{"compound": "initially clean TiN(100) after adsorption of 5.6 I atoms per nm²", "system": "surface area of 0.71 nm² per cell", "method": "RPBE//r2SCAN+rVV10", "φ [eV]": 5.28, "work-function difference, modified minus unmodified surface [eV]": 2.64}
{"compound": "missing O atom near the interface of amorphous Y2O3 with amorphous SiO2", "system": "layer: amorphous Y2O3, distance from interface 1: 1.7 Å, bonded atoms: 4 Y", "method": "DFT-r2SCAN", "remark": "one site in one model; the glass itself may hold the carrier; not converged with the cell's size; a lower structure may be missing; the same calculation in HSE06 missed its lab check", "(+2/0) charge transition level above the VBM of amorphous Y2O3 [eV]": 3.42}
{"compound": "hydroxylated β-Ga2O3(010) surface with 5.8 terminal and 5.8 bridging OH groups per nm²", "system": "C atom (in C4H10AlO; bonded to 3 H and Al) of the adsorbed product of the step O-H* + AlMe2(OiPr) → O-AlMe(OiPr)* + CH4, coverage 0.73 × 10¹⁴ cm⁻²", "method": "PBEsol ΔSCF on r2SCAN+rVV10 geometries", "remark": "its lab check passed, but had no case like this; the product may have lower forms", "C 1s core ionization energy (relative to the vacuum level of the surface with no adsorbate, calibrated using one experimental peak) [eV]": 288.41}
{"compound": "single N2 molecule on a pristine free-standing InSe monolayer", "system": "at the transition state for permeation", "method": "r2SCAN+rVV10", "remark": "bonds of the sheet break open", "center-of-mass height h_COM measured from the sheet midplane [Å]": 2.96, "tilt angle θ between the molecular axis and the 2D sheet's normal [°]": 19, "q_Bader(molecule) [e]": -0.23, "d_min(N_mol–In_sheet) [Å]": 2.35, "N–N bond length of the molecule [Å]": 1.116, "in-plane dilation Δr of the opening, as the mean displacement of the closest atoms away from the guest [Å]": 0.88}
{"compound": "the gas-phase protolysis Rh(MeCp)(chd) + HCOOH → Rh(HCOO)(chd) + MeCpH", "system": "MeCpH: 1-methylcyclopentadiene, chd: 1,3-cyclohexadiene", "method": "r2SCAN-D4//ωB97X-D3(BJ)", "remark": "the same calculation in ωB97M-V missed its lab check on transition metals' reaction enthalpies", "ΔrH(298 K) [kJ mol⁻¹]": 88.8}
{"compound": "polar o-Hf0.5Zr0.5O2 with 6.25% of the cations replaced by Sn", "system": "film constrained in plane to the (111) net of the polar phase, biaxially strained by -2%, own lowest-energy orientation, alloy modeled by one Hf15Zr15Sn2O64 SQS", "method": "DFT (LDA)", "remark": "not checked against measurements", "calculated energy band gap (counting any defect levels) [eV]": 3.82}
{"compound": "reaction RuCp2* → Ru(cyclo[CCHCHCHCH])(Cp)* + H* on Ru(10-15) precovered with 11.8 H per nm²", "system": "in-plane cell area 1.69 nm²", "method": "harmonic transition-state theory on RPBE//rev-vdW-DF2", "remark": "may be too fast, as any rise to the separated fragments isn't counted", "decadic logarithm of the reactive sticking coefficient at 300 °C in the absence of blocking by the layer": -13.6}
{"compound": "GaN(10-10), with one OH on each top Ga and one H on each top N, after adsorbing 2.0 HCl per nm²", "system": "0.99 nm² cell", "method": "r2SCAN+rVV10", "mean net atomic charge (Bader) of added H with 1 O neighbours [e]": 0.61, "average H–O bond length of added H bonded to 1 O [Å]": 0.976}
{"compound": "amorphous In-Zn mixed oxide with a molar In-to-Zn ratio of 1:2", "system": "O atom (bonded to 1 In and 3 Zn; 3.28 Å from the defect) at an O vacancy holding one H (charge -1; as H on metal; the missing O was bonded to 5 Zn; nearest metals Zn at 1.8 Å, Zn at 1.9 Å, Zn at 2.1 Å, Zn at 2.2 Å and Zn at 2.3 Å)", "method": "DFT-r2SCAN", "remark": "not checked against measurements; a learned potential made the glass; it may ionize in a larger cell; metals trap two of the electrons, and in HSE06 such forms are almost never as stable as charge +1; without the cell's charged background, about 0.2 eV higher per unit of positive charge; with the core hole its sign may differ", "O 1s binding energy shift without final-state effects, relative to the O average in the defect-free film [eV]": -0.39, "defect-induced initial-state shift in the O 1s binding energy of the same atom [eV]": 0.08}
{"compound": "exchange reaction MoCl5(g) + Al(N(CH3)2)3(g) → Mo(N(CH3)2)Cl4(g) + Al(N(CH3)2)2Cl(g)", "method": "ωB97X-D3(BJ)", "first reactant's reacting Mo–Cl bond length [Å]": 2.28, "Mayer bond index for the Mo-Cl bond that reacts in the first reactant": 1.13, "Hirshfeld stockholder charge of the first reactant's molybdenum atom [e]": 0.65, "length of the reacting Al–N bond in the second reactant [Å]": 1.78, "Mayer bond index for the Al-N bond that reacts in the second reactant": 1.11, "Hirshfeld (stockholder) charge of aluminum in the second reactant [e]": 0.58}
{"compound": "β-Si3N4(0001) with 6.0 NH2 and 6.0 NH per nm²", "system": "band of the antisymmetric N-H stretch of weakly hydrogen-bonded NH2 bonded to Hf and Si (one mode per cell) at the reacting site before the step N-HfCl2(NH2)* + NH3 → N-HfCl(NH2)2* + HCl (earlier: HfCl4 binds at N-H and loses Cl as HCl, then NH3 replaces the grafted group's Cl with NH2, releasing HCl), 1.5 nm² cell", "method": "r2SCAN+rVV10", "remark": "not checked against measurements", "out-of-plane IR intensity per cell [km/mol]": 6.8}
{"compound": "(Ca, Zr)-codoped w-AlN with Ca on 8.33% and Zr on 8.33% of cation sites", "system": "(0001) film, +1% biaxial strain, one Al40Ca4Zr4N48 SQS, lowest-barrier unconstrained switching path found, 48 f.u.", "method": "HSE06 on r2SCAN+rVV10 geometries", "calculated energy band gap (at the transition state) [eV]": 3.54}